monoclinic Ge3SiTe5 in P21/c, No. 14 by r2SCAN+rVV10 → total magnetic moment per atom 0.00 Bohr magnetons per atom
Li4InO2 in P-3m1 by r2SCAN meta-GGA → total magnetic moment per atom 0.00 Bohr magnetons per atom